Computed values

ZrGe$_{2}$N$_{4}$ (space group R3m, rhombohedral), substitutional indium on the germanium site (InGe) (3-fold site), site fraction 1/8 by TPSS (remark: doubtful: it includes the strain energy of another functional's geometry) → substitution energy 1.2 eV